Relaxed structures from a DFT study of trisilylamine adsorbed on α-cristobalite SiO2(101) with 4.9 F per nm²

They can include metastable forms and reference structures, such as a clean host or a free molecule. Learned potentials proposed many of the starting structures, and made any amorphous part.

A slab (F8H17NO56Si35), relaxed in r2SCAN+rVV10 with the first 40 atoms held:
117
Lattice="12.8567 0 0 -2.0524 12.6918 0 0 0 29" pbc="T T F"
H 7.08 2.814 5
H 3.353 5.987 5
H -0.375 9.16 5
H 8.755 12.333 5
H 1.73 0.184 5.474
H 10.859 3.357 5.474
H 7.132 6.53 5.474
H 3.405 9.703 5.474
O 5.86 1.102 6.332
O 2.133 4.275 6.332
O 11.262 7.448 6.332
O 7.535 10.621 6.332
Si 6.589 2.542 6.355
Si 2.862 5.715 6.355
Si -0.866 8.888 6.355
Si 8.264 12.061 6.355
Si 2.254 0.294 6.843
O 9.267 0.518 6.773
Si 11.383 3.467 6.843
O 5.539 3.691 6.773
Si 7.656 6.64 6.843
O 1.812 6.864 6.773
Si 3.929 9.813 6.843
O 10.941 10.037 6.773
O 0 2.816 6.898
O 9.129 5.989 6.898
O 5.402 9.162 6.898
O 1.675 12.335 6.898
Si 5.232 0.017 7.345
O 2.383 1.84 7.29
Si 1.505 3.19 7.345
O 11.512 5.013 7.29
Si 10.634 6.363 7.345
O 7.785 8.186 7.29
Si 6.907 9.536 7.345
O 4.058 11.358 7.29
O 7.806 2.577 7.414
O 4.078 5.75 7.414
O 0.351 8.923 7.414
O 9.48 12.096 7.414
Si 9.104 1.718 7.845
Si 5.376 4.891 7.845
Si 1.65 8.064 7.844
Si 10.778 11.238 7.845
O 10.408 2.673 7.866
O 6.68 5.846 7.865
O 2.953 9.02 7.865
O -0.775 12.192 7.865
O 5.261 0.647 8.833
O 1.537 3.82 8.833
O 10.662 6.994 8.832
O 6.94 10.166 8.833
O 8.903 1.125 9.331
O 5.175 4.297 9.33
O 1.457 7.461 9.326
O 10.572 10.647 9.331
Si 4.702 0.382 10.323
O 0.231 2.118 10.318
Si 0.976 3.551 10.321
O 9.351 5.292 10.314
Si 10.101 6.723 10.32
O 5.633 8.466 10.318
Si 6.381 9.898 10.322
O 1.897 11.645 10.323
O 3.666 1.549 10.729
O -0.069 4.712 10.722
O 9.063 7.887 10.729
O 5.34 11.061 10.726
Si 9.509 1.284 10.822
Si 5.782 4.456 10.821
Si 2.059 7.63 10.817
Si -1.675 10.804 10.821
O 10.979 0.622 10.896
O 7.249 3.789 10.896
O 3.53 6.973 10.909
O -0.206 10.142 10.886
O 9.656 2.84 11.23
O 5.936 6.012 11.226
O 2.2 9.189 11.208
O -1.527 12.359 11.233
Si 12.488 1 11.309
Si 8.758 4.171 11.307
Si 5.042 7.344 11.311
Si 1.301 10.517 11.305
O 5.916 0.415 11.386
O 2.185 3.592 11.388
O 11.312 6.755 11.385
O 7.59 9.932 11.39
O 8.521 0.518 11.835
Si 3.495 2.749 11.798
O 4.792 3.697 11.837
Si -0.233 5.915 11.788
O 1.068 6.858 11.822
Si 8.9 9.088 11.797
O 10.194 10.039 11.835
Si 5.171 12.261 11.794
F 12.529 1.565 12.775
F 8.802 4.737 12.773
F 5.112 7.906 12.78
F 1.346 11.07 12.776
F 3.289 2.154 13.232
F -0.433 5.315 13.222
F 8.701 8.495 13.233
F 4.966 11.665 13.228
H -0.461 8.549 13.562
H 2.61 8.582 13.942
H 2.935 6.182 14.001
Si 2.563 7.375 14.807
Si -0.219 8.474 15.031
N 0.944 7.25 15.412
H 0.224 9.818 15.474
H 11.364 8.12 15.704
H 3.554 7.515 15.902
H -0.768 5.322 16.056
H 1.612 4.925 16.357
Si 0.521 5.928 16.459
H 0.41 6.371 17.872

A slab (F8H17NO56Si35), relaxed in r2SCAN+rVV10 with the first 40 atoms held:
117
Lattice="12.8567 0 0 -2.0524 12.6918 0 0 0 29" pbc="T T F"
H 7.08 2.814 5
H 3.353 5.987 5
H -0.375 9.16 5
H 8.755 12.333 5
H 1.73 0.184 5.474
H 10.859 3.357 5.474
H 7.132 6.53 5.474
H 3.405 9.703 5.474
O 5.86 1.102 6.332
O 2.133 4.275 6.332
O 11.262 7.448 6.332
O 7.535 10.621 6.332
Si 6.589 2.542 6.355
Si 2.862 5.715 6.355
Si -0.866 8.888 6.355
Si 8.264 12.061 6.355
Si 2.254 0.294 6.843
O 9.267 0.518 6.773
Si 11.383 3.467 6.843
O 5.539 3.691 6.773
Si 7.656 6.64 6.843
O 1.812 6.864 6.773
Si 3.929 9.813 6.843
O 10.941 10.037 6.773
O 0 2.816 6.898
O 9.129 5.989 6.898
O 5.402 9.162 6.898
O 1.675 12.335 6.898
Si 5.232 0.017 7.345
O 2.383 1.84 7.29
Si 1.505 3.19 7.345
O 11.512 5.013 7.29
Si 10.634 6.363 7.345
O 7.785 8.186 7.29
Si 6.907 9.536 7.345
O 4.058 11.358 7.29
O 7.806 2.577 7.414
O 4.078 5.75 7.414
O 0.351 8.923 7.414
O 9.48 12.096 7.414
Si 9.104 1.718 7.845
Si 5.376 4.892 7.845
Si 1.649 8.064 7.846
Si 10.779 11.238 7.844
O 10.408 2.674 7.866
O 6.681 5.846 7.866
O 2.953 9.018 7.866
O -0.775 12.193 7.866
O 5.266 0.65 8.831
O 1.535 3.824 8.83
O 10.67 6.997 8.832
O 6.928 10.153 8.84
O 8.907 1.123 9.331
O 5.171 4.303 9.331
O 1.446 7.469 9.331
O 10.581 10.641 9.329
Si 4.721 0.344 10.318
O 0.267 2.091 10.313
Si 0.998 3.531 10.322
O 9.412 5.258 10.304
Si 10.133 6.703 10.324
O 5.683 8.415 10.347
Si 6.399 9.864 10.338
O 1.956 11.586 10.293
O 3.646 1.467 10.745
Si 9.526 1.262 10.819
O 7.282 3.787 10.839
Si 5.8 4.42 10.817
O -0.053 4.674 10.755
Si 2.071 7.604 10.817
O 9.079 7.845 10.756
Si -1.65 10.785 10.813
O 5.343 11.004 10.771
O 11.001 0.609 10.871
O 3.542 6.946 10.859
O -0.178 10.127 10.864
O -1.509 12.336 11.239
Si 12.507 0.979 11.301
O 9.668 2.812 11.251
Si 8.781 4.151 11.29
O 5.92 5.962 11.284
Si 5.041 7.306 11.324
O 2.215 9.152 11.251
Si 1.33 10.492 11.294
O 5.941 0.393 11.373
O 2.229 3.573 11.363
O 11.351 6.746 11.38
O 7.629 9.919 11.381
O 8.554 0.47 11.825
Si 3.51 2.695 11.785
O 4.848 3.584 11.808
Si -0.209 5.89 11.804
O 1.1 6.822 11.834
Si 8.928 9.067 11.801
O 10.236 10.001 11.827
Si 5.187 12.236 11.805
F 8.8 4.743 12.748
F 12.536 1.55 12.765
F 5.037 7.882 12.788
F 1.357 11.081 12.752
F 3.28 2.135 13.231
F -0.425 5.319 13.247
F 8.729 8.506 13.249
F 4.971 11.687 13.256
H 7.085 2.583 13.589
H 3.722 5.146 13.735
H 7.095 6.742 14.371
Si 6.457 2.825 14.919
H 5.282 1.932 15.038
N 5.933 4.468 15.11
Si 4.263 4.938 15.107
Si 7.116 5.709 15.432
H 8.449 5.065 15.483
H 3.429 3.913 15.776
H 4.164 6.238 15.816
H 7.466 2.485 15.95
H 6.832 6.367 16.732

A slab (F8H17NO56Si35), relaxed in r2SCAN+rVV10 with the first 40 atoms held:
117
Lattice="12.8567 0 0 -2.0524 12.6918 0 0 0 29" pbc="T T F"
H 7.08 2.814 5
H 3.353 5.987 5
H -0.375 9.16 5
H 8.755 12.333 5
H 1.73 0.184 5.474
H 10.859 3.357 5.474
H 7.132 6.53 5.474
H 3.405 9.703 5.474
O 5.86 1.102 6.332
O 2.133 4.275 6.332
O 11.262 7.448 6.332
O 7.535 10.621 6.332
Si 6.589 2.542 6.355
Si 2.862 5.715 6.355
Si -0.866 8.888 6.355
Si 8.264 12.061 6.355
Si 2.254 0.294 6.843
O 9.267 0.518 6.773
Si 11.383 3.467 6.843
O 5.539 3.691 6.773
Si 7.656 6.64 6.843
O 1.812 6.864 6.773
Si 3.929 9.813 6.843
O 10.941 10.037 6.773
O 0 2.816 6.898
O 9.129 5.989 6.898
O 5.402 9.162 6.898
O 1.675 12.335 6.898
Si 5.232 0.017 7.345
O 2.383 1.84 7.29
Si 1.505 3.19 7.345
O 11.512 5.013 7.29
Si 10.634 6.363 7.345
O 7.785 8.186 7.29
Si 6.907 9.536 7.345
O 4.058 11.358 7.29
O 7.806 2.577 7.414
O 4.078 5.75 7.414
O 0.351 8.923 7.414
O 9.48 12.096 7.414
Si 9.104 1.718 7.845
Si 5.377 4.891 7.845
Si 1.649 8.064 7.845
Si 10.778 11.237 7.845
O 10.408 2.673 7.866
O 6.68 5.848 7.865
O 2.953 9.019 7.865
O -0.774 12.192 7.865
O 5.266 0.646 8.833
O 1.531 3.822 8.832
O 10.669 6.998 8.831
O 6.931 10.163 8.835
O 8.903 1.123 9.33
O 5.184 4.29 9.329
O 1.444 7.473 9.331
O 10.577 10.645 9.331
Si 4.704 0.378 10.32
O 0.229 2.116 10.318
Si 0.972 3.55 10.32
O 9.362 5.291 10.3
Si 10.107 6.725 10.317
O 5.622 8.472 10.336
Si 6.375 9.901 10.327
O 1.91 11.634 10.319
O 3.656 1.538 10.714
O -0.069 4.71 10.73
O 9.063 7.885 10.724
O 5.341 11.069 10.734
Si 9.511 1.284 10.821
Si 5.788 4.455 10.82
Si 2.051 7.629 10.823
Si -1.672 10.801 10.822
O 10.978 0.617 10.896
O 7.261 3.805 10.908
O 3.518 6.965 10.893
O -0.202 10.141 10.893
O 9.666 2.84 11.222
O 5.924 6.013 11.217
O 2.199 9.183 11.236
O -1.527 12.356 11.235
Si 12.487 0.997 11.31
Si 8.775 4.175 11.302
Si 5.025 7.341 11.315
Si 1.306 10.517 11.31
O 5.912 0.422 11.389
O 2.188 3.59 11.378
O 11.313 6.756 11.389
O 7.592 9.935 11.386
O 8.521 0.527 11.838
Si 3.493 2.74 11.781
O 4.799 3.675 11.824
Si -0.234 5.912 11.797
O 1.061 6.863 11.834
Si 8.898 9.085 11.792
O 10.198 10.03 11.834
Si 5.17 12.272 11.8
F 12.529 1.563 12.775
F 8.862 4.75 12.765
F 5.065 7.887 12.788
F 1.345 11.083 12.776
F 3.274 2.128 13.209
F -0.435 5.32 13.233
F 8.693 8.488 13.226
F 4.964 11.68 13.236
H 6.901 2.897 13.821
H 3.296 5.144 13.819
H 6.392 5.268 13.95
Si 6.479 4.003 14.721
Si 3.699 4.926 15.239
H 5.313 1.097 15.379
N 4.902 3.686 15.369
H 4.214 6.221 15.747
H 7.507 4.145 15.781
H 2.505 4.518 16.014
H 3.115 1.877 16.076
Si 4.569 2.151 16.115
H 5.023 2.13 17.529
